compound; symmetry; functional; hole effective mass m_h* in the (001) plane [m_0]; hole effective mass along [001] [m_0]
rhombohedral ThPuCl6; R-3, #148; r2SCAN+rVV10; 9.9; 20